trigonal Sn5SiC6 (P31m), point defect P(C) (site 3 of 3), substitution level 1/18 / r2SCAN / substitution energy: 1.31 eV
orthorhombic GeSi3O8 (Cmmm), point defect Al(Si) (site 1 of 2), substitution level 1/6 / PBE (remark: doubtful: it includes the strain energy of another functional's geometry) / substitution energy: 0.57 eV
monoclinic NbTaO5 (Pm), point defect Mo(Nb), substitution level 1/4 / TPSS (remark: doubtful: it includes the strain energy of another functional's geometry) / substitution energy: 2.48 eV
trigonal Ge7Si (P3m1), point defect Sb(Si) (site 2 of 2), substitution level 1/6 / PET-OMAD-S (machine-learned potential) / substitution energy: 0.64 eV
fluorite-type CoSi2, point defect Ni(Co), substitution level 1/8 / PET-OMat-S (machine-learned potential) / substitution energy: -0.02 eV
MgO (Fm-3m), Sb substituting for Mg, 1 in 16 / r2SCAN+rVV10 (remark: doubtful: it includes the strain energy of another functional's geometry) / substitution energy: 9.87 eV
Ga3Al2P5 (Cm), Ge substituting for P (site 4 of 5), 1 in 15 / PBEsol (remark: doubtful: it includes the strain energy of another functional's geometry) / substitution energy: 2.14 eV
trigonal Zn2MgO3 (P3m1), point defect Li(Mg) (site 1 of 2), substitution level 1/6 / r2SCAN / substitution energy: 3.66 eV
monoclinic Al2GaInN4 (Cm), point defect Ge(Al) (site 2 of 4), substitution level 1/8 / r2SCAN / substitution energy: 4.34 eV
shandite-type Pb2Rh3Se2, point defect Mn(Pb) (6-fold site), substitution level 1/8 / MACE-MPA-0 (machine-learned potential) / substitution energy: 0.76 eV
orthorhombic Al3PAs2 (Imm2), point defect Te(P), substitution level 1/5 / LDA / substitution energy: 1.33 eV
Ge6SiC (P3m1), Ga substituting for Ge (site 3 of 6), 1 in 24 / rev-vdW-DF2 (remark: doubtful: it includes the strain energy of another functional's geometry) / substitution energy: 0.07 eV
A15 SnNb3, point defect Pb(Sn), substitution level 1/8 / SevenNet-l3i5 (machine-learned potential) / substitution energy: 1.11 eV
hexagonal Mo3TaN4 (P-6m2), point defect Ti(Ta), substitution level 1/4 / PET-MAD-S 1.6 (machine-learned potential) / substitution energy: -1.47 eV
NbMoN2 (P-6m2), Ti substituting for Mo, 1 in 9 / MACE-MPA-0 (machine-learned potential) / substitution energy: -3.43 eV
InGaO3 (P63/mmc), Ge substituting for Ga, 1 in 6 / PET-OMat-S (machine-learned potential) / substitution energy: 1.35 eV
monoclinic BiSb3Se3Te3 (Cm), point defect Br(Se) (next to 6 Sb), substitution level 1/9 / SevenNet-l3i5+D3(BJ) (machine-learned potential) / substitution energy: -0.39 eV
hexagonal MoTaS4 (P-6m2), point defect Bi(Ta), substitution level 1/4 / PBE+D3(BJ) / substitution energy: 5.25 eV
trigonal PtHfSe3Te (P3m1), point defect Ti(Hf), substitution level 1/4 / PET-OMat-S (machine-learned potential) (remark: doubtful: it includes the strain energy of another functional's geometry) / substitution energy: 0.86 eV
B1 ZrN, point defect F(N), substitution level 1/16 / RPBE (remark: doubtful: it includes the strain energy of another functional's geometry) / substitution energy: 0.26 eV
orthorhombic ZrHf3O8 (Pmm2), point defect Ti(Hf) (site 2 of 2), substitution level 1/6 / PBEsol (remark: doubtful) / substitution energy: 1.76 eV
orthorhombic Al2Ga5Sb7 (Imm2), point defect Si(Ga) (site 1 of 3), substitution level 1/10 / r2SCAN (remark: doubtful) / substitution energy: 1.56 eV
CrPtSe4 (P-3m1), Sb substituting for Se (next to 3 Cr), 1 in 16 / vdW-DF2 (remark: doubtful: it includes the strain energy of another functional's geometry) / substitution energy: 1.21 eV
sinoite (Si2N2O), point defect Se(N), substitution level 1/12 / MACE-MPA-0+D3(BJ) (machine-learned potential) / substitution energy: 4.50 eV
monoclinic PdTi2ZrSi4 (Pm), point defect Co(Pd), substitution level 1/4 / PBE / substitution energy: 0.12 eV
rhombohedral RuBiO3 (R3c), point defect Sn(Bi), substitution level 1/6 / r2SCAN (remark: doubtful: it includes the strain energy of another functional's geometry) / substitution energy: -0.34 eV
rhombohedral TaHf3C4 (R-3m), point defect B(C) (next to 6 Hf), substitution level 1/16 / SevenNet-l3i5 (machine-learned potential) / substitution energy: 0.90 eV
Hf3Rh3Si2Ge (P3), Ga substituting for Si (next to 3 Hf and 6 Rh), 1 in 6 / r2SCAN+rVV10 (remark: doubtful: it includes the strain energy of another functional's geometry) / substitution energy: 0.55 eV
Mo3Al2C (P4132), B substituting for C, 1 in 4 / MACE-MPA-0 (machine-learned potential) / substitution energy: -0.27 eV
cubic CoVSi (F-43m), point defect Ge(Si), substitution level 1/8 / PBE / substitution energy: 0.49 eV
hexagonal In2TeSe (P63mc), point defect Si(In) (next to 1 In and 3 Se), substitution level 1/16 / r2SCAN+D3(BJ) / substitution energy: 1.98 eV
B20 CoSi (P213), point defect Au(Co), substitution level 1/16 / PBEsol (remark: doubtful: it includes the strain energy of another functional's geometry) / substitution energy: 2.89 eV